{"formula": "substitutional La replacing Hf at the monoclinic HfO2 (101) twin boundary", "case": "Hf-site substitutional, d = 1.6 Å from the boundary plane, q = -1, 1 solute per 0.82 nm² of boundary area", "xc": "r²SCAN", "remark": "not checked against measurements; no finite-size charge correction", "solute segregation energy, referenced to a substitutional site in bulk HfO2 (negative values favour segregation) [eV]": -0.65}
{"formula": "nitrogen vacancy near the interface of (0001)-oriented Al0.25Ga0.75N with Al2O3", "case": "6.1 Å into the Al0.25Ga0.75N from interface 2 (N-face (000-1) Al0.25Ga0.75N against Al2O3), site bonded to 4 Ga", "xc": "HSE", "remark": "one site in one model", "net spin polarization N↑ − N↓ in charge state -1 [μB]": 0.00, "shortest Ga···Ga separation across the vacancy, charge state -1 [Å]": 2.64}
{"formula": "bare cobalt (0001) facet", "case": "etch step CF4(g) → CF3 (near the surface, with no covalent bond to it) + F (on 3 Co) (CF4 breaking its C-F bond), cell area 0.84 nm²", "xc": "transition-state theory on r2SCAN+rVV10", "remark": "not checked against measurements", "lg(r/s⁻¹) per free surface site at 25 °C, starting from the gas at a pressure of 1 Torr": -18.8, "lg(r/s⁻¹) per free surface site at 250 °C, starting from the gas at a pressure of 1 Torr": -9.1, "lg(r/s⁻¹) per free surface site at 600 °C, starting from the gas at a pressure of 1 Torr": -3.7, "log10 of the rate constant (s⁻¹) from the adsorbed state at 25 °C": -12.1, "log10 of the rate constant (s⁻¹) from the adsorbed state at 250 °C": -1.3}
{"formula": "CH3N* on Al/Cu-terminated η2-CuAl(001), Miller indices in the b < c < a setting", "xc": "optB88-vdW//rev-vdW-DF2", "remark": "the same calculation in rev-vdW-DF2 missed its lab check", "reaction energy to form it from the gases CH4, NH3 and H2 [eV]": 0.37}
{"formula": "(111) surface of diamond covered with hydrogen except at the reaction site", "case": "reaction H(g) + SiH3* → SiH2* + H2(g) (abstraction by a radical) at a surface C atom, neighbouring C capped by H, 0.88 nm² simulation cell", "xc": "r2SCAN+rVV10", "remark": "this method missed its lab check on barriers", "activation barrier from the adsorbed state [eV]": 0.02, "ETS relative to separated reactants [eV]": -0.10, "reverse reaction barrier relative to the adsorbed product state [eV]": 0.76, "overall barrier height, largest energy difference between any state and a later, higher one, counting desorption [eV]": 0.04}
{"formula": "ligand exchange between [Ge(C2H4NO2)(OH)4]⁻ and C2H5NO2 yielding [Ge(C2H4NO2)2(OH)3]⁻ and H2O in aqueous solution", "case": "ligand, in any protonation state: glycinate", "xc": "PBE0-D3(BJ)/SMD//B3LYP-D4 with no outer waters", "remark": "not checked against measurements, and ωB97M-V/SMD's mean absolute error on binding constants is 9.3 log units", "log10 equilibrium constant (25 °C)": 0.5}
{"formula": "interstitial C near the interface of SiO2 on 4H-SiC(11-20)", "case": "1.3 Å into the amorphous SiO2 from interface 2, bonded to 1 C + 1 H + 1 O + 1 Si at charge +2, bonded to 1 O + 2 Si at charge -2, Fermi level at the VBM of 4H-SiC, against graphite", "xc": "r²SCAN", "remark": "one site in one model; includes a wider rearrangement of the stack; not checked against measurements", "E_f (q = -1) [eV]": 6.92, "E_f (q = -2) [eV]": 10.25}
{"formula": "Si0.5Ge0.5(100)-(2×1), with one F on each dimer atom", "case": "etch step F2(g) → F (on a further Ge) + F (on its neighbour Ge and a further Ge), with the surface's Ge-Ge parted (the first reaction of F2 near the Si-Ge back bond of (*Ge)2SiF2; once the site has reacted with 1 F2), near the site: one Ge atom starts bonded to Si at 2.37, Ge at 2.43, Ge at 2.44, Ge at 2.44 Å, 1.22 nm² cell", "xc": "r2SCAN+rVV10", "remark": "not checked against measurements; one random arrangement of the alloy", "E_ads before reaction (negative = bound) [eV]": -0.23, "reaction energy from the separated reactants to the product [eV]": -4.68}
{"formula": "Si–Ge bond cleavage in Si(OH)3-GeH3 (a cluster model of SiGe) by aqueous F⁻ in the presence of NH4⁺", "case": "reactants plus 3 explicit H2O, preformed etchant complex conc. 1 M, associative mechanism", "xc": "r2SCAN-D4/SMD//B3LYP-D4", "remark": "this method missed its lab check", "Gibbs free energy of the reactant complex relative to the separated reactants at 25 °C [kJ/mol]": 9.6, "relative Gibbs energy of TS1 (Si-F formation, 25 °C, separated reactants taken as zero) [kJ/mol]": 32.7, "ΔG(INT1, adduct) at 25 °C relative to separated reactants [kJ/mol]": 24.2, "relative free energy of TS2 at 25 °C (Si-Ge cleavage, separated reactants taken as zero) [kJ/mol]": 33.8, "Gibbs free energy of the second intermediate (bond cleaved, new group on the central atom) relative to the separated reactants at 25 °C [kJ/mol]": 2.4, "ΔG‡ for H transfer via TS3 measured from the separated reactants at 25 °C [kJ/mol]": 3.8}
{"formula": "amorphous In-Ga-Zn-O (In:Ga:Zn = 1:3:6)", "case": "Zn atom (with a share of the trapped electrons; neighbours O at 1.93 and 1.98 Å; nearest metal Zn at 2.47 Å; 1.63 Å from the defect) at an O vacancy with one H 4.2 Å away (charge -1; as H on metal; the missing O was bonded to 1 Ga and 3 Zn; the metals nearest to the vacant site are Zn at 1.4 Å, Zn at 1.4 Å, Zn at 1.6 Å, Zn at 3.4 Å and Zn at 3.4 Å)", "xc": "LAK on r2SCAN geometries", "remark": "such values missed their lab check; a learned potential made the glass; metals trap two of the electrons, and in HSE06 such forms are almost never as stable as charge +1", "nuclear quadrupole coupling constant C_Q of ⁶⁷Zn [MHz]": 45.3, "η (EFG)": 0.35}
{"formula": "the aqueous cleavage of the Si-O bond of Si(OSiH3)3-OSiH3 (a cluster model of SiO2) by HF with H3PO4", "case": "3 further explicit waters, etchant at 1 mol/L, its parts already together, associative path", "xc": "ωB97M-V/C-PCM//B3LYP-D4", "remark": "this method missed its lab check", "G(product complex) − G(separated reactants) at 25 °C [kJ/mol]": 33.0}
{"formula": "Mo-site-doped 2H-MoS2 (P63/mmc) with an atomic ratio Zr/(Mo + Zr) of 2% (3.7×10²⁰ cm⁻³)", "case": "neutral dopants periodically arranged in the layered bulk, cell fixed to the undoped r2SCAN+rVV10 one, spin-orbit interaction omitted", "xc": "r2SCAN on r2SCAN+rVV10 geometries", "remark": "not checked against measurements; its carriers just fill a band of the ordered array, and might be free in a random alloy", "change in VBM energy due to doping, with the host atom cores as reference [eV]": 0.083, "spectral weight PKm(k) of the valence band edge state [%]": 87, "Zr character of the VBM [%]": 2.5, "change in CBM energy due to doping, with the host atom cores as reference [eV]": 0.022, "conduction-band-edge spectral weight after doping [%]": 97, "CBM weight on Zr [%]": 0.1}
{"formula": "reaction Ti(N(CH3)2)2Cl2* → Ti(CH3NCH2)(N(CH3)2)Cl2* + H* on Si-terminated C54-TiSi2(111) precovered with 8.8 Cl per nm²", "case": "A = 1.36 nm²", "xc": "harmonic transition-state theory on rev-vdW-DF2", "remark": "this method missed its lab check on clean surfaces' barriers; the barrier may be too high, as the path starts above the reactants' lowest state; the surface itself rearranges; counts from the reactant's rearranged layer; the top may be too high, as its layer is in a higher form than the reactant's; the search may have missed a lower arrangement of the layer; may include a further rebuilding of the surface; may be too fast, as any rise to the separated fragments isn't counted", "log10 of the unblocked reaction probability per gas-surface encounter at 300 °C (no blocking by the layer)": -12.7}
{"formula": "tetragonal strontium titanium trioxide", "sg": "I4/mcm", "case": "Co replacing Ti, charge 0, spin 1/2, about C1 symmetry, nucleus: Ti with 6 O at 1.89 to 2.04 Å, 3.89 Å from the atom with the most spin", "xc": "PBEsol on HSE06 geometries", "remark": "some of the distortion may be the host's own", "atomic spin population (Voronoi partitioning) [electrons]": -0.003}
{"formula": "amorphous oxide of In and Ga in the atomic ratio 1:5", "case": "H atom (of a hydroxyl; nearest O at 0.972 and 2.09 Å; its O has Ga at 1.89 Å (which has 4 O), Ga at 1.91 Å (5 O)) at interstitial H (charge -1; as a hydroxyl; nearest metals Ga at 2.5 Å, Ga at 2.6 Å, Ga at 2.8 Å, Ga at 3.0 Å and Ga at 3.2 Å)", "xc": "HSE06 on r2SCAN geometries", "remark": "such values missed their lab check, which had only other elements; a learned potential made the glass; metals trap two of the electrons, and in HSE06 such forms are almost never as stable as charge +1; includes a lasting rearrangement of the glass", "nuclear quadrupole coupling constant C_Q of ²H [MHz]": 0.273, "η (EFG)": 0.09}
{"formula": "β-Si3N4(0001) with 6.0 NH2 and 6.0 NH per nm²", "case": "band of the symmetric N-H stretch of weakly hydrogen-bonded NH2 bonded to Si (one mode per cell) at the reacting site before the step N-H* + SiHCl3 → N-SiHCl2* + HCl, 1.5 nm² cell", "xc": "r2SCAN+rVV10", "remark": "such values missed their lab check in r2SCAN+rVV10", "band position (harmonic approximation) [cm^-1]": 3499, "harmonic freq. (deuterated, H → D) [cm^-1]": 2529}
{"formula": "wurtzite aluminium nitride", "sg": "P6_3mc", "case": "Be replacing Al, μ_tot(q = 0) = 1 μB, μ_tot(q = -1) = 0 μB", "xc": "HISS", "remark": "such values missed their lab check", "reorganization energy in charge state 0, from the optimized geometry of charge state -1 [eV]": 1.39, "HR factor, q = 0, starting at the q = -1 geometry": 26, "ħΩ (charge 0, 0/-1 configuration coordinate) [meV]": 50, "reorganization energy in charge state -1, from the optimized geometry of charge state 0 [eV]": 1.39, "HR factor, q = -1, starting at the q = 0 geometry": 21, "ħΩ (charge -1, 0/-1 configuration coordinate) [meV]": 63}
{"formula": "copper dialuminide", "sg": "I4/mcm", "case": "pair of substitutional manganese atoms on the Cu sublattice, θ phase, supercell of 96 sites, pair separation 2.33 Å versus 2.40 Å between the ideal lattice sites, 4 common host neighbours, antiferromagnetic alignment", "xc": "r²SCAN", "remark": "not checked against measurements; the functionals find different magnetic states", "binding energy (positive for attraction) [eV]": 0.212}
{"formula": "clean In0.5Ga0.5As(110)", "case": "C atom (bonded to H and 2 C; one of 3 alike) of intact adsorbed pyridine, adsorbate coverage of 0.69 per nm²", "xc": "HSE06 ΔSCF on r2SCAN+rVV10 geometries", "remark": "its lab check passed, but had no case like this; the alloy is an ordered stand-in; less sure, as electrons probably drifted into a level that the hole pulls down", "EB(C 1s) (adsorbate-free surface E_vac = 0, calibrated to one experimental line) [eV]": 290.41}
{"formula": "reaction of [Hf(OH)4(H2O)2] with C6H6O in water to give [Hf(C6H5O)(OH)3(H2O)2] and H2O", "case": "ligand, in any protonation state: phenolate", "xc": "DLPNO-CCSD(T)/CBS//B3LYP-D4 plus ωB97M-V/SMD solvation with no outer waters", "remark": "not checked against measurements, and ωB97M-V/SMD's mean absolute error on binding constants is 9.3 log units", "log10 equilibrium constant (25 °C)": 1.3}
{"formula": "amorphous oxide of In and Ga in the atomic ratio 2:1", "case": "O atom (bonded to 2 In and 2 Ga at 1.90 to 2.22 Å), quenched sample no. 8, free of defects", "xc": "r²SCAN", "remark": "such values missed their lab check; a learned potential made the glass", "¹⁷O quadrupole coupling C_Q (eQV_zz/h) [MHz]": 2.50, "η (EFG)": 0.83}
{"formula": "zinc-blende aluminium arsenide", "sg": "F-43m", "case": "Hf replacing Al, charge state +1", "xc": "r2SCAN + T-matrix", "remark": "not checked against measurements; the defect's scattering is probably a little low; a charged defect's resonance can depend on the cell's size", "lowest frequency of resonant phonon scattering, identified from phase shifts, sharp or broad [THz]": 1.8}
{"formula": "a single Ge adatom on Cu(100)", "xc": "r2SCAN+rVV10", "shortest distance to an Cu atom at the transition state of the lowest-barrier hop [Å]": 2.27, "height h at the TS of the most favorable hop, above the top atom of the clean surface [Å]": 1.78, "q_Bader(TS), lowest-barrier hop [e]": 0.15, "magnitude of the adatom's Hirshfeld spin moment at the transition state of the lowest-barrier hop [μB]": 0.00}
{"formula": "gaseous Ni(OH)(dmap)", "case": "name: (1-dimethylamino-2-propoxo)(hydroxo)nickel", "xc": "ωB97M-V//ωB97X-D3(BJ)", "remark": "not checked against measurements", "adiabatic ionization potential [eV]": 8.12, "electron affinity (vertical) [eV]": 0.22, "adiabatic electron affinity Eea [eV]": 0.59, "vertical electron detachment energy of the anion [eV]": 1.02}
{"formula": "m-zirconium(IV) oxide", "case": "N replacing O, on O bonded to 3 Zr at 2.09 Å on average, magnetization 0 μB per cell at charge +3 and 1 μB per cell at charge +2, not the lowest-energy form at charge +3", "xc": "r2SCAN + one-dimensional multiphonon theory with HSE06 coupling", "remark": "one charge is never the lowest (negative U); a lower electronic state was found; the host also self-traps holes; the repulsion is overstated; such values missed their lab check badly, and real capture can be far faster", "direct non-radiative multiphonon capture cross-section for holes at 300 K, defect initially in charge state +2 [cm²]": 8e-23}
{"formula": "complex of one oxygen vacancy and 2 hydrogen atoms near the a-HfO2/a-InGa3Zn2O8 interface", "case": "0.7 Å from interface 1 on the amorphous InGa3Zn2O8 side", "xc": "HISS", "remark": "one site in one model; a nearby site is lower; a lower state of another sort isn't counted; a lower structure may be missing; the passivant doesn't stay bonded at the defect; includes a wider rearrangement of the stack; not checked against measurements", "binding energy of 2 H relative to free atoms (positive = bound), with the Fermi level at the valence band maximum of amorphous InGa3Zn2O8 [eV]": 12.53, "EB (positive = exothermic binding) from 2 atomic H, midgap EF in a-InGa3Zn2O8 [eV]": 8.72}
{"formula": "N5Ta4", "sg": "I4/m", "case": "Rh replacing N, lowest-energy inequivalent site", "xc": "RPBE on r2SCAN geometries", "remark": "not checked against measurements", "defect formation energy of dissolved Rh, chemical potentials set by bulk Rh and N2 [eV]": 2.76}
{"formula": "amorphous oxide of Ga and Zn in the atomic ratio 2:1", "case": "Ga atom (bonded to 4 O at 1.80 to 1.87 Å), quenched sample no. 3, free of defects", "xc": "HSE06 on r2SCAN geometries", "remark": "such values missed their lab check; a learned potential made the glass", "nuclear quadrupole coupling constant C_Q of ⁷¹Ga [MHz]": 17.9}
{"formula": "clean Si(100)-p(2×2) buckled-dimer surface after addition of 13.5 Br atoms per nm²", "case": "recoil ejection of Br from the surface, topmost Br, bonded to 1 surface Si atom, initial velocity along the outward normal, 1.18 nm² supercell, T = 0 K", "xc": "r2SCAN molecular dynamics", "remark": "this method missed its lab check on differences between elements' cohesive energies", "threshold recoil energy [eV]": 5.34, "threshold recoil energy divided by the unrelaxed removal energy": 1.47}
{"formula": "amorphous Ga-Zn oxide (Ga:Zn = 1:5)", "case": "O atom (bonded to 4 Zn; 2.57 Å from the defect) at an O vacancy holding two H (charge 0; as two H on metals; the missing O was bonded to 4 Zn; nearest metals Zn at 2.0 Å, Zn at 2.1 Å, Zn at 2.4 Å, Zn at 2.8 Å and Zn at 2.9 Å)", "xc": "LAK on r2SCAN geometries", "remark": "such values missed their lab check; a learned potential made the glass; includes a lasting rearrangement of the glass", "¹⁷O quadrupole coupling C_Q (eQV_zz/h) [MHz]": 2.27}
{"formula": "Rh(C2H4)2(acac)* → Rh(C2H4)2* + acac* on Rh(100)", "case": "acac: acetylacetonate", "xc": "r2SCAN+rVV10//rev-vdW-DF2", "remark": "the same calculation in rev-vdW-DF2 missed its lab check; DFT didn't follow the whole path", "activation energy from the adsorbed reactant [eV]": 0.91, "transition-state energy referenced to the vapor-phase reactant [eV]": -2.83}
{"formula": "platinum incorporated substitutionally at one lattice site 1.7 Å into ferromagnetic nickel from its (100) surface", "xc": "rev-vdW-DF2", "remark": "this method missed its lab check on pure metals", "substitution energy ΔE_sub (Pt source: solid Pt, Ni sink: bulk ferromagnetic Ni) [eV]": -0.09, "segregation energy ΔE_seg referenced to a like site 5.2 Å beneath the surface (negative values favour this site) [eV]": 0.04}